We ran transition-state theory on r2SCAN+rVV10 on the reaction Ru(acac)3 → Ru(acac)2* + acac* (Ru(acac)3 = tris(acetylacetonato)ruthenium) at a full inhibitor layer of acetic acid (bound by AcOH → C2H3O2* + ½ H2; 7.6 per nm²) on bare Ru(0001) (1.57 nm² cell, gas at 10 Pa) (remark: not checked against measurements; a surface atom is drawn up, over an unknown barrier; from a constrained structure, not a true saddle; the final products' energy is unknown; with estimated vibrations) and found that its log10 of the net turnover frequency in s⁻¹ at 150 °C, neglecting competing reactions is -69.2, its log10 of the net turnover frequency in s⁻¹ at 250 °C, neglecting competing reactions is -57.4 and its log10 of the net turnover frequency in s⁻¹ at 350 °C, neglecting competing reactions is -49.3.

We ran transition-state theory on HSE06-D3(BJ)//r2SCAN+rVV10 on the reaction O-[C2H6ClSi]* + Hf(NMe2)4 → O-Hf(NMe2)3* + [C2H6ClSi]NMe2 (Hf(NMe2)4 = tetrakis(dimethylamido)hafnium) at a full inhibitor layer of dichlorodimethylsilane (bound by SiMe2Cl2 + H* → SiC2H6Cl* + HCl; 3.3 per nm²) on amorphous HfO₂ with 6.7×10¹⁴ OH/cm² (1.19 nm² supercell, gas pressure 10 Pa) (remark: not checked against measurements; a higher saddle may lie on the way; an unconfirmed saddle; one patch of a glass that a learned potential made; other bonds change too; the separated products may be too high; with estimated vibrations) and found that its log10 of the net turnover frequency in s⁻¹ at 150 °C, neglecting competing reactions is -16.1, its log10 of the net turnover frequency in s⁻¹ at 250 °C, neglecting competing reactions is -13.8 and its log10 of the net turnover frequency in s⁻¹ at 350 °C, neglecting competing reactions is -12.3.

We ran transition-state theory on rev-vdW-DF2//r2SCAN+rVV10 on the reaction [C4H9S]* + MoO2Cl2 → Cl* + [C4H9S]MoO2Cl at a full inhibitor layer of butanethiol (bound by BuSH → C4H9S* + ½ H2; 6.1 per nm²), less one molecule per cell, on bare W(110) (1.48 nm² cell, gas at 10 Pa) (remark: not checked against measurements; from a constrained structure, not a true saddle; the adsorbed precursor is ionized, so this holds only at about one per cell; the reference layer relaxed to a lower form; the top may be a constrained point on the way into the layer; with estimated vibrations) and found that its log10 of the net turnover frequency in s⁻¹ at 250 °C, neglecting competing reactions is -2.4, its log10 of the net turnover frequency in s⁻¹ at 400 °C, neglecting competing reactions is -0.9 and its log10 of the net turnover frequency in s⁻¹ at 550 °C, neglecting competing reactions is -0.6.

We ran transition-state theory on r2SCAN+rVV10 on the reaction C4H3S* + H2 → thiophene + H* at a full inhibitor layer of thiophene (bound by thiophene → C4H3S* + ½ H2; 3.9 per nm²) on TiN(100) (clean surface) (1.78 nm² supercell, gas pressure 10 Pa) (remark: this method missed its lab check on layers' densities and losses; other bonds change too) and found that its log10 of the net turnover frequency in s⁻¹ at 150 °C, neglecting competing reactions is -3.0, its log10 of the net turnover frequency in s⁻¹ at 250 °C, neglecting competing reactions is -2.0, its log10 of the net turnover frequency in s⁻¹ at 350 °C, neglecting competing reactions is -1.3 and its log10 of the net turnover frequency in s⁻¹ at 450 °C, neglecting competing reactions is -0.8.

When the reaction Ru(tmm)(CO)3 → C7H5O3Ru* + H* (by C-H scission, and then H2O leaves to the gas; Ru(tmm)(CO)3 = tricarbonyl(trimethylenemethane)ruthenium) at a full inhibitor layer of aniline (bound by aniline + OH* → C6H6N* + H2O; 3.6 per nm²) on (0001) surface of wurtzite CoO bearing 5.7 bridging OH groups per square nanometre, representing cobalt native oxide (1.40 nm² supercell, gas pressure 10 Pa) is calculated with transition-state theory on r2SCAN+rVV10 (remark: not checked against measurements; an upper limit; assumes that the by-product leaves freely; from a constrained structure, not a true saddle; other bonds change too; the final products' energy is unknown; the product isn't quite the equation's; with estimated vibrations), the log10 of the net turnover frequency in s⁻¹ at 150 °C, neglecting competing reactions is -15.1, the log10 of the net turnover frequency in s⁻¹ at 250 °C, neglecting competing reactions is -12.4 and the log10 of the net turnover frequency in s⁻¹ at 350 °C, neglecting competing reactions is -10.5.

We ran transition-state theory on r2SCAN+rVV10 on the reaction [C4H9O3P]H* + HfCl4 → [C4H9O3P]HfCl3* + HCl at a full inhibitor layer of butylphosphonic acid (bound by BuPO3H2 + OH* → PC4H10O3* + H2O; 1.4 per nm²) on OH-terminated a-WO₃ (4.1 OH/nm²) as a model for tungsten native oxide (1.46 nm² supercell, gas pressure 10 Pa) (remark: not checked against measurements; an unconfirmed saddle; one patch of a glass that a learned potential made; with estimated vibrations) and found that its log10 of the net turnover frequency in s⁻¹ at 150 °C, neglecting competing reactions is 4.2, its log10 of the net turnover frequency in s⁻¹ at 250 °C, neglecting competing reactions is 4.1 and its log10 of the net turnover frequency in s⁻¹ at 350 °C, neglecting competing reactions is 4.1.

When the reaction O-H* + Ru(tmm)(CO)3 → O-Ru(CO)3(tmm·H)* (Ru(tmm)(CO)3 = tricarbonyl(trimethylenemethane)ruthenium) at a full inhibitor layer of ethanol (bound by EtOH + OH* → C2H5O* + H2O; 3.4 per nm²), less one molecule per cell, on amorphous MoO3 with 4.1 OH per nm² (a model of molybdenum's native oxide) (1.46 nm² cell, gas at 10 Pa) is calculated with transition-state theory on rev-vdW-DF2//r2SCAN+rVV10 (remark: not checked against measurements; a higher saddle may lie on the way; a structure isn't fully relaxed; from a constrained structure, not a true saddle; one patch of a glass that a learned potential made; the product can fall back, so it assumes a further step that takes 1 s; with estimated vibrations), the log10 of the net turnover frequency in s⁻¹ at 150 °C, neglecting competing reactions is -3.1, the log10 of the net turnover frequency in s⁻¹ at 250 °C, neglecting competing reactions is -5.1 and the log10 of the net turnover frequency in s⁻¹ at 350 °C, neglecting competing reactions is -6.4.

When the reaction OH* + Si(OH)(OtBu)3 → C12H27O4Si* + H2O (Si(OH)(OtBu)3 = tris(tert-butoxy)(hydroxy)silane) at a full inhibitor layer of (dimethylamino)trimethylsilane (bound by SiMe3(NMe2) + H* → SiC3H9* + C2H7N; 0.7 per nm²) on model SiOCH: methylated a-SiO₂, 2.8 Si-CH₃ nm⁻², 1.4 OH nm⁻² (1.45 nm² supercell, gas pressure 10 Pa) is calculated with transition-state theory on optB88-vdW//r2SCAN+rVV10 (remark: not checked against measurements; one patch of a glass that a learned potential made; the slab may have a lower form; with estimated vibrations), the log10 of the net turnover frequency in s⁻¹ at 150 °C, neglecting competing reactions is -10.4, the log10 of the net turnover frequency in s⁻¹ at 250 °C, neglecting competing reactions is -9.1 and the log10 of the net turnover frequency in s⁻¹ at 350 °C, neglecting competing reactions is -8.2.

When the reaction MoH2(C5H5)* + H2 → MoH3* + CpH on Si(100)-(2×1), with one H on each dimer atom, carrying the product of Si-H* + MoCp2H2 → Si-MoH2(C5H5)* + CpH (1.18 nm² supercell, gas pressure 10 Pa) is calculated with transition-state theory on rev-vdW-DF2//r2SCAN+rVV10 (remark: not checked against measurements; a barrierless path may exist; a higher saddle may lie on the way; the precursor's own reaction is doubtful; the product can fall back, so it assumes a further step that takes 1 s; the saddle covers only part of the step), the log10 of the net turnover frequency in s⁻¹ at 150 °C, neglecting competing reactions is -14.9, the log10 of the net turnover frequency in s⁻¹ at 250 °C, neglecting competing reactions is -13.9, the log10 of the net turnover frequency in s⁻¹ at 350 °C, neglecting competing reactions is -13.4 and the log10 of the net turnover frequency in s⁻¹ at 450 °C, neglecting competing reactions is -12.9.

When the reaction [C6H17N2Si]* + Mo(MeCp)(CO)2(NO) → [C6H17N2Si]Mo(MeCp)(CO)(NO)* + CO (Mo(MeCp)(CO)2(NO) = dicarbonyl(methylcyclopentadienyl)(nitrosyl)molybdenum) at a full inhibitor layer of bis(dimethylamino)dimethylsilane (bound by SiMe2(NMe2)2 → SiC6H17N2* + ½ H2; 2.0 per nm²) on Mo(110) (clean surface) (1.54 nm² supercell, gas pressure 10 Pa) is calculated with transition-state theory on r2SCAN+rVV10 (remark: not checked against measurements; an unconfirmed saddle; the separated products may be too high; with estimated vibrations), the log10 of the net turnover frequency in s⁻¹ at 150 °C, neglecting competing reactions is -23.3, the log10 of the net turnover frequency in s⁻¹ at 250 °C, neglecting competing reactions is -19.7 and the log10 of the net turnover frequency in s⁻¹ at 350 °C, neglecting competing reactions is -17.2.

When the reaction MoO2Cl2 → MoO2Cl* + Cl* at a full inhibitor layer of bis(dimethylamino)dimethylsilane (bound by SiMe2(NMe2)2 → SiC4H12N* + C2H6N*; 1.3 per nm²) on bare C54-TiSi2(001) (1.57 nm² cell, gas at 10 Pa) is calculated with transition-state theory on r2SCAN+rVV10 (remark: not checked against measurements; an upper limit; the slab has a lower form; with estimated vibrations), the log10 of the net turnover frequency in s⁻¹ at 250 °C, neglecting competing reactions is 4.2, the log10 of the net turnover frequency in s⁻¹ at 400 °C, neglecting competing reactions is 4.2 and the log10 of the net turnover frequency in s⁻¹ at 550 °C, neglecting competing reactions is 4.1.

We ran transition-state theory on r2SCAN+rVV10 on the reaction Ru(EtCp)2 → C14H17Ru* + H* (by C-H scission; Ru(EtCp)2 = bis(ethylcyclopentadienyl)ruthenium) at a full inhibitor layer of 1,2,4-triazole (bound by triazole → C2H2N3* + ½ H2; 5.4 per nm²), less one molecule per cell, on Cu(111) (clean surface) (1.48 nm² supercell, gas pressure 10 Pa) (remark: not checked against measurements; an unconfirmed saddle; assumes that the H is carried off; the inhibitors move aside, over an unknown barrier; with estimated vibrations) and found that its log10 of the net turnover frequency in s⁻¹ at 150 °C, neglecting competing reactions is -14.6, its log10 of the net turnover frequency in s⁻¹ at 250 °C, neglecting competing reactions is -11.9 and its log10 of the net turnover frequency in s⁻¹ at 350 °C, neglecting competing reactions is -10.1.